First-principles data

PBEsol run on (101)-oriented alpha-cristobalite SiO2 with 4.9 Q3 Si-OH surface sites per nm², band of the bend of CH bonded to two C and Ir (mixed with the skeletal bend at CH bonded to two C and Ir; rock of CH2 bonded to two C; the 5th highest in wavenumber of 5 such; one mode per cell) at the reacting site after the step O-H* + Ir(MeCp)(chd) → O-Ir(chd)* + MeCpH (chd = 1,3-cyclohexadiene), lateral cell size 1.6 nm² (remark: not checked against measurements; the product may have lower forms; rough, from few k-points) finished: sum of the two in-plane components of the infrared intensity per cell = 2.4 km/mol